At the a collision-limit estimate on ωB97M(2)//PBE0-D3(BJ) level, the gas-phase reaction GaBr3(NMe3) → GaBr3 + NMe3 (remark: not checked against measurements) shows a log10 of an upper bound on the high-pressure rate constant in s⁻¹ at 200 °C of 1.6, a log10 of an upper bound on the high-pressure rate constant in s⁻¹ at 300 °C of 4.6 and a log10 of an upper bound on the high-pressure rate constant in s⁻¹ at 400 °C of 6.7.

At the HSE06 on r2SCAN geometries level, an In atom (neighbours O at 2.09, 2.10, 2.15, 2.23 and 2.47 Å; nearest metal Ga at 3.27 Å; 4.6 Å from the defect) at an O vacancy (charge +1; the missing O was bonded to 4 Ga; nearest metals Ga at 1.9 Å, Ga at 2.1 Å, Ga at 2.4 Å, Ga at 2.4 Å and Ga at 3.2 Å) in amorphous In-Ga oxide (In:Ga = 1:5) (remark: not checked against measurements; a learned potential made the glass; this method's Ga and In couplings were 30 to 70% too small in two measured radicals; the isotropic part lacks core polarization; this form is never the stable one in HSE06) shows a Fermi contact term for ¹¹⁵In of 90.0 MHz, a ¹¹⁵In hyperfine coupling tensor principal component (smallest in magnitude) of 88.0 MHz, a ¹¹⁵In A-tensor principal value (middle by absolute value) of 88.0 MHz and an A_max(¹¹⁵In) (hyperfine principal value of largest magnitude) of 95.0 MHz.

At the HSE06 (partly with r2SCAN force constants) + T-matrix and Boltzmann transport level, a germanium dopant on a silicon site (Ge_{Si}) in beta-Si3N4 (P63/m) (neutral, 1e20 defects/cm³, averaged over directions) (remark: the same calculation in r2SCAN missed its lab check; this method makes the pure crystal's conductivity far too high; a defect's relative effect may be much too large) shows a κ_L reduction at 300 K of 47 %.

According to HSE06 on r2SCAN geometries, an extra Zn atom in phosphosilicate glass with one P to eight Si (Fermi level at mid-gap) (remark: not checked against measurements; the glass is a bond-switching model; no lower charge was tried) has an energetically favored charge state of 0.00 e.

At the rev-vdW-DF2 with spin-orbit coupling level, a 4-layer stack of H-MoTe2 in AbA CaC BcB CbC stacking (sites lettered from the bottom, anions in capitals) (remark: not checked against measurements) shows a calculated bandgap energy of 0.72 eV.

At the ωB97M-V//ωB97X-D3(BJ) level, the gas-phase dissociative ionization e⁻ + GaMe2(OtBu) → GaMe(OtBu)⁺ + CH3 + 2 e⁻ (remark: not checked against measurements) shows a 0 K thermochemical threshold energy of 9.42 eV.

According to DFT (r2SCAN), interstitial As in BN (F-43m) (remark: the guest may have taken a host atom's site) has a nearest-neighbor As-N distance (charge state +3) of 1.77 Å, a nearest-neighbor As-N distance (charge state +1) of 1.78 Å, a nearest-neighbor As-B distance (charge state 0) of 1.83 Å and a nearest-neighbor As-B distance (charge state -1) of 1.83 Å.

At the ωB97M-V//ωB97X-D3(BJ) level, loss of F⁺ from gas-phase RhF(CO)3⁺ leaving neutral Rh(CO)3 (remark: not checked against measurements) shows a dissociation energy at 0 K of 12.84 eV.

According to HSE06 ΔSCF on r2SCAN geometries, an O atom (of a hydroxyl; neighbours In at 2.11 Å (which has 4 O), In at 2.18 Å (6 O); H at 0.992 Å; 0.99 Å from the defect) at an O vacancy holding two H (charge +2; as one H on metal and a hydroxyl; the missing O was bonded to 2 In and 2 Zn; nearest metals Zn at 1.9 Å, In at 2.0 Å, In at 2.3 Å, Zn at 3.0 Å and Zn at 3.5 Å) in amorphous ternary oxide containing indium and zinc in a mole ratio of 1 to 2 (remark: a learned potential made the glass; without the cell's charged background, about 0.2 eV higher per unit of positive charge) has an oxygen 1s core-level binding energy minus its mean value in the film without defects of 1.13 eV.

According to HSE06 on r2SCAN+rVV10 geometries, a free-standing HfO2 slab (parent phase: polar orthorhombic Pca21, orientation: (101), cation layers: 6) (polar axis c, bare) (remark: not checked against measurements; includes the effect of the field from its faces' net charge; it may have no barrier to the lower form; only metastable) has a surface excess energy per unit area relative to the parent crystal, averaged over both sides of 1.926 J/m^2 and an energy above the bulk monoclinic (P21/c) polymorph of 801.5 meV per cation.

According to hybrid DFT (HSE06), an yttrium dopant on an indium site (Y_{In}) in zinc-blende InAs (neutral) has an Y self-force constant (same in all directions) of 9.0 eV/Å².

At the harmonic transition-state theory on optB88-vdW//rev-vdW-DF2 level, the reaction Co(acac)3* → Co(CH3C(O)CHC(CH2)O)(acac)2* + H* on Al/Co-terminated CoAl(110) (acac: acetylacetonate) (remark: the same calculation in rev-vdW-DF2 missed its lab check on barriers; close to its periodic image, so may depend on the cell's size) shows a 300 °C reverse rate constant per site at unit coverages, log10(k/s⁻¹) of 1.8.

According to TASK, interstitial O near the interface of amorphous HfO2 on amorphous InGaZn4O7 (1.2 Å into the amorphous HfO2 from interface 1, bonded to 2 O at charge +2, bonded to 2 Hf + 1 Zn at charge -2) (remark: one site in one model; the defect moves or rebonds away from this site; its depth differs with its charge; the same calculation in HSE06 missed its lab check) has an effective Hubbard correlation energy U of the defect at charge +1 of -0.79 eV.

According to PBEsol (partly with r2SCAN force constants) + T-matrix and Boltzmann transport, a carbon dopant on an oxygen site (C_{O}) in corundum-type Ga2O3 (charge +4, C relaxed off the site, like an interstitial beside a vacancy, no free-carrier scattering, 1e20 defects/cm³, averaged over directions) (remark: the same calculation in r2SCAN missed its lab check on dopants that give free carriers; the defect's scattering is probably a little low) has a phonon thermal conductivity at 300 K with defect-induced force-constant changes but no mass difference of 9.09 W m⁻¹ K⁻¹.

At the HSE06//r2SCAN+rVV10 level, the initially clean, siloxane-terminated α-quartz SiO2(0001) surface after adsorption of 2.8 HCl molecules per nm² (1.44 nm² cell) (remark: a rebuilt layer, which a real surface needn't reach) shows a change in vacuum level on surface modification, aligned to the potential in the slab interior of -0.13 eV.

According to RPBE//rev-vdW-DF2, NH2 adsorbed on Cu(111) (0.9 nm² cell) (remark: a forced packing, past saturation) has an adlayer formation energy per adsorbate at 14.4/nm², with gaseous NH3 and H2 as reference states of 1.46 eV.

According to CCSD(T)//PBE0-D3(BJ), the gas-phase reaction CH3C(CH2)CH3 → CH3C(CH2)CH2 + H has a ΔH_r(T = 298 K) of 372.1 kJ mol⁻¹.

At the HSE06 on r2SCAN geometries level, an O atom (neighbours Zn at 2.04 Å (which has 4 O), In at 2.21 Å (5 O), In at 2.26 Å (5 O), In at 2.34 Å (6 O); 3.02 Å from the defect) at an O vacancy (charge +1; the missing O was bonded to 2 In and 3 Zn; nearest metals Zn at 1.9 Å, In at 2.2 Å, Zn at 2.4 Å, Zn at 2.6 Å and In at 2.6 Å) in amorphous ternary oxide containing indium and zinc in a mole ratio of 1 to 1 (remark: a learned potential made the glass; it may ionize in a larger cell; this form is never the stable one in HSE06) shows a s-channel spin population in the atom's projector augmented-wave sphere of 0.006 electrons and a p-orbital spin population in the atom's PAW sphere of 0.044 electrons.

At the LAK + Boltzmann transport with a constant mean free path level, TaPt3 (Pmmn) (r2SCAN structure, axes a < c < b) (remark: the same calculation in r2SCAN missed its lab check; so anisotropic that a polycrystal's value can lie far from the mean) shows an apparent carrier concentration from the magnitude of the mean Hall coefficient at 295 K of 4.97 ×10²² cm⁻³ and a μ_H(295 K) per nm of mean free path of 0.780 cm²/(V s).

At the r2SCAN+rVV10 level, coherently strained Mo on Rh(100) (2 monolayers) shows a work function of 4.64 eV, a shortest bond from the contact layer to a substrate Rh atom of 2.67 Å, a Bader charge per atom in the first layer of 0.47 e, a layer-resolved Hirshfeld spin moment per atom of the top layer, absolute value of 0.00 Bohr magnetons and a surface-layer d-band centre with respect to the Fermi level of -0.19 eV.

At the r2SCAN-D4//ωB97X-D3(BJ) level, the gas-phase dissociative electron attachment e⁻ + SiCl2(NMe3) → SiCl(NMe3) + Cl⁻ (remark: not checked against measurements) shows a 0 K thermochemical threshold energy of 0.80 eV.

According to r2SCAN+rVV10, the reaction MgCl2(CO)* + 2 H* (on O) → Mg vacancy holding 2 H + MgCl2(CO)(g) at a top Mg atom (originally bonded to 5 O) on unpassivated MgO(100) surface (1.41 nm² cell) (remark: not checked against measurements; a state may be metastable) has an etch product desorption energy of 2.83 eV.

At the BEEF-vdW on rev-vdW-DF2 geometries level, an ordered monolayer of the thiol C8H18S (R-SH → RS* + H*, R = octyl, H* on a surface anion) on pristine (111) face of Cu2O (4.84 molecules per nm², 3 per cell) (remark: this kind of calculation missed its lab check; such changes were mostly too negative; a non-stoichiometric surface may be more stable; the molecules pull a cation off the surface, and may etch it) shows a vacuum level shift ΔE_vac on coating, excluding band bending of -1.48 eV.

According to unimolecular rate theory on r2SCAN-D4//PBE0-D3(BJ), gaseous WOCl (10 Pa in 100 Pa of N2) (remark: the same calculation in ωB97M-V missed its lab check on main-group rates; spin-orbit coupling is treated only roughly; a ground state's spin is unsure) has a common logarithm of the upper bound to the total one-step unimolecular thermal decomposition rate in s⁻¹ at 100 °C of -57.8, a common logarithm of the upper bound to the total one-step unimolecular thermal decomposition rate in s⁻¹ at 200 °C of -43.5, a common logarithm of the upper bound to the total one-step unimolecular thermal decomposition rate in s⁻¹ at 300 °C of -34.3 and a common logarithm of the upper bound to the total one-step unimolecular thermal decomposition rate in s⁻¹ at 400 °C of -27.8.